First-principles data

RPBE predicts that KGaSSe (space group P3m1, trigonal) has a mean density of states in a window of roughly ±0.2 eV centred on EF of 0.720 states/eV per atom.

AM05 predicts that VS2 (space group Pnnm, orthorhombic) has a magnetic moment per atom of 0.26 μ_B/atom.